{"formula": "2H-molybdenum disulfide", "case": "Sc-on-Mo substitution (Sc_Mo), +0.75% biaxial strain in the (0001) plane, 1/8 doping", "xc": "hybrid DFT (HSE06)", "remark": "doubtful: the moment doesn't fit the electron count, so bands are partly filled on this k-mesh", "theoretical maximum bandgap in the neighbourhood of the Fermi energy [eV]": 0.596, "theoretical energy gap between occupied and unoccupied states [eV]": 0.000, "total spin magnetic moment of the cell [μB]": 0.500, "maximum atom-resolved spin moment [μB]": 0.089}
{"formula": "FeCoPd2", "sg": "Pmmm", "case": "Ga substituting for Fe, 1 in 8", "xc": "DFT (PBE)", "a-axis lattice constant [Å]": 2.700, "unit-cell edge length b [Å]": 3.750, "c [Å]": 5.409, "average bond length at the dopant site (12 nearest neighbors) [Å]": 2.719, "atomic volume change ΔΩ/Ω_0 [%]": 0.394}